First-principles data

1. orthorhombic zinc metavanadate [Amm2], neutral point defect v_O (2-fold site), 36-atom cell, from the pure elements: DFT (PBEsol) (remark: doubtful) formation energy E_f 4.54 eV